MS0 predicts that InTa8 [#139] has a N(E) within ~0.2 eV of EF of 0.931 states/eV per atom.
DFT-PBEsol predicts that SnCuSc [#186] has a N(E) within ~0.2 eV of EF of 0.204 states/eV per atom, a polarization-averaged intraband plasma energy of 2.167 eV, a bare in-plane plasma frequency ωp,ab of 2.433 eV, a bare c-axis plasma frequency ωp,c of 1.497 eV, a direction-averaged ρλ of 49.95 10⁻¹⁶ Ω m² and a basal-plane ρλ of 40.83 10⁻¹⁶ Ω m².
DFT-HSE06 predicts that VWTa4 [#123] has a N(E) within ~0.2 eV of EF of 0.944 states/eV per atom.
DFT-r2SCAN predicts that Pt5Mn [#65] ((010) biaxial strain, ε = +2%) has a N(E) within ~0.2 eV of EF of 0.820 states/eV per atom, a spin polarisation near the Fermi level of 20.76 %, a maximum site-projected spin moment of 4.180 μB, an E_strained − E_unstrained of 10.21 meV per atom and an avg. in-plane stress (+ = tension) of 5.106 GPa.
rSCAN predicts that CaBaSi4 [#164] has a N(E) within ~0.2 eV of EF of 0.215 states/eV per atom.
r2SCAN-L gives GeNb3C3Sn [#25] (biaxially strained by +1.5% in the (001) plane, cell otherwise fixed) a N(E) within ~0.2 eV of EF of 0.498 states/eV per atom.
DFT-HSE06 predicts that Au4MnZr [#12] has a N(E) within ~0.2 eV of EF of 0.301 states/eV per atom, a spin polarisation near the Fermi level of 7.58 %, a G_VRH of 47.29 GPa, a VRH Young's modulus of 127.0 GPa, a maximum site-projected spin moment of 4.547 μB and a Poisson's ratio (Voigt–Reuss–Hill average) of 0.342.
TM gives IrLaAs2 [#166] a N(E) within ~0.2 eV of EF of 0.072 states/eV per atom.
MS-B86bl predicts that CV2 [#164] has a N(E) within ~0.2 eV of EF of 0.431 states/eV per atom.
DFT-HSE06 gives ZnPtBa [#194] (uniaxially strained by +2% along [11-20]) a N(E) within ~0.2 eV of EF of 0.360 states/eV per atom, an E_strained − E_unstrained of 2.076 meV per atom and a uniaxial normal stress (compression negative) of 1.289 GPa.
DFT-HSE06 gives Mo2SiGe [#10] a N(E) within ~0.2 eV of EF of 0.619 states/eV per atom and an average Fermi velocity of 6.342 10⁵ m/s.
DFT-HSE06 predicts that NiCo3 [#221] (pressurized to 6 GPa) has a N(E) within ~0.2 eV of EF of 0.403 states/eV per atom, a spin polarisation near the Fermi level of -38.39 % and a maximum site-projected spin moment of 2.054 μB.
BEEF-vdW predicts that Ti3Se2S4 [#12] (pressurized to 1 GPa) has a N(E) within ~0.2 eV of EF of 0.185 states/eV per atom.
OFR2 predicts that GaMg2Zr [#139] (in the unit cell of ZrIn2Ga) has a N(E) within ~0.2 eV of EF of 1.035 states/eV per atom and an average Fermi velocity of 3.178 10⁵ m/s.
DFT-PBEsol predicts that PdMo3 [#223] has a N(E) within ~0.2 eV of EF of 0.966 states/eV per atom, a G_VRH of 88.69 GPa, a VRH Young's modulus of 239.8 GPa, a C11 of 496.0 GPa, a C12 of 156.5 GPa and a C44 of 55.63 GPa.
DFT (LDA) gives MoWSiGe3 [#8] a N(E) within ~0.2 eV of EF of 0.212 states/eV per atom.
DFT-HSE06 predicts that Pt2Ta [#63] (uniaxially strained by +1.5% along [100]) has a N(E) within ~0.2 eV of EF of 0.278 states/eV per atom, an E_strained − E_unstrained of 3.927 meV per atom and a uniaxial normal stress (compression negative) of 5.263 GPa.
DFT (LDA) predicts that Hf4C [#221] (remark: doubtful) has a N(E) within ~0.2 eV of EF of 1.105 states/eV per atom.
DFT-r2SCAN gives SrBa [#221] a N(E) within ~0.2 eV of EF of 1.449 states/eV per atom, an average Fermi velocity of 2.696 10⁵ m/s, a G_VRH of 5.36 GPa, a VRH Young's modulus of 13.58 GPa, a C11 of 12.73 GPa and a C12 of 8.27 GPa.
N12 gives TaHfTiGe6 [#3] (pressurized to 4.5 GPa) a N(E) within ~0.2 eV of EF of 0.294 states/eV per atom.
DFT-r2SCAN predicts that β-GaCo (uniaxially strained by +1% along [001]) (remark: doubtful: the average over energy may be far from the value at the Fermi level itself, and can even change the other way) has a N(E) within ~0.2 eV of EF of 0.617 states/eV per atom and an average Fermi velocity of 2.663 10⁵ m/s.
WC predicts that NbMo3Ru4 [P-6m2] has a N(E) within ~0.2 eV of EF of 0.973 states/eV per atom.
r2SCAN+SOC predicts that InMoTiC [#187] has a N(E) within ~0.2 eV of EF of 0.462 states/eV per atom.
AM05 predicts that Zn2Pd2Ca [#139] has a N(E) within ~0.2 eV of EF of 0.362 states/eV per atom.
DFT-PBEsol gives RuLa2Ba [#160] a N(E) within ~0.2 eV of EF of 0.729 states/eV per atom.
HSEsol gives ZnPt2ScLa [#119] ((001) biaxial strain, ε = +1.5%) a N(E) within ~0.2 eV of EF of 0.520 states/eV per atom, an E_strained − E_unstrained of 4.110 meV per atom and an avg. in-plane stress (+ = tension) of 1.976 GPa.
DFT-r2SCAN gives Pb4GeSn3 [#35] a N(E) within ~0.2 eV of EF of 0.168 states/eV per atom.
r2SCAN+D3(BJ) predicts that TaPt2S3Se3 [P3m1] (-2.4% uniaxial strain along [1-100]) has a N(E) within ~0.2 eV of EF of 0.228 states/eV per atom, an E_strained − E_unstrained of 4.892 meV per atom and a uniaxial normal stress (compression negative) of -3.167 GPa.
PBEsol+D3 predicts that SnGe3 [#160] ((0001) biaxial strain, ε = +0.5%) has a N(E) within ~0.2 eV of EF of 0.068 states/eV per atom.
DFT-HSE06 predicts that PdTa3 [#65] has a N(E) within ~0.2 eV of EF of 0.804 states/eV per atom, an average Fermi velocity of 4.304 10⁵ m/s, a G_VRH of 45.26 GPa, a VRH Young's modulus of 126.6 GPa, a Poisson's ratio (Voigt–Reuss–Hill average) of 0.399 and a longitudinal sound speed in the polycrystalline material of 4.134 km/s.
DFT-HSE06 gives WVHf [#156] (in the unit cell of TiVW) a N(E) within ~0.2 eV of EF of 0.802 states/eV per atom and an average Fermi velocity of 4.089 10⁵ m/s.
rev-vdW-DF2 predicts that Zr5Ta2 [#139] has a N(E) within ~0.2 eV of EF of 1.478 states/eV per atom.